crystal  symmetry  system  functional  remark  result  measured
TlLi2BiCl6  R-3  -  DD-r2SCANH  -  calculated band gap E_g 5.37 eV  -
Mn2Ag  I4/mmm  -  r2SCAN+SOC  not the ground state  electronic DOS in a window of about ±0.2 eV centered on the Fermi energy 0.847 states/eV per atom; highest spin magnetic moment among all atomic sites 3.754 μB; max. abs. orbital moment on a single atom 0.005 μB  -
C18H16S2  P2_1/c  pressurized to 3 GPa  rVV10  doubtful: the cell isn't fully relaxed; without LO-TO splitting  top zone-centre optical mode 3161 1/cm  -
FeCo5Li2  I4/mmm  -  r2SCAN  -  electronic DOS in a window of about ±0.2 eV centered on the Fermi energy 0.782 states/eV per atom; spin polarization P close to the Fermi level -69.88 %; highest spin magnetic moment among all atomic sites 2.745 μB  -
CaCuCl6  R-3  -  PBEsol  -  net magnetic moment μ 0.13 Bohr magnetons per atom  -
Ca2MgNi4Al3  P-4m2  -0.8% [001] uniaxial strain  SCAN  doubtful  electronic DOS in a window of about ±0.2 eV centered on the Fermi energy 0.538 states/eV per atom  -
Sc2ZrCo3  P4/mmm  -  PBEsol  -  highest spin magnetic moment among all atomic sites 0.477 μB; MAE per atom (> 0 for easy axis) -0.001 meV atom⁻¹; magnetocrystalline anisotropy constant K (K > 0 for an easy axis) -0.006 MJ/m³; element-resolved orbital moment for the most magnetic element 0.018 μB; VRH shear modulus G 60.05 GPa; aggregate Young's modulus Y (VRH) 156.5 GPa  -
TiPd2  I4/mmm  pressurized to 5 GPa  PBEsol  -  average volume per atom 14.6 Å^3/atom  -
MgBePb2P4  I-4  -  PBEsol  without LO-TO splitting  top zone-centre optical mode 559 1/cm  -
ZnTe  Pnma  at 2 GPa  SCAN  -  calculated minimum direct energy gap 1.774 eV  ZnTe (cubic, F-43m) at ambient pressure: band gap 2.26 eV (300 K)
InTeF  P-1  -  DD-RSH-CAM  -  calculated band gap E_g 1.78 eV  -
Bi2Y2Te3S3  Pm  -  r2SCAN+rVV10  -  direction-averaged hole mass m_h (harmonic mean) 0.532 m0  -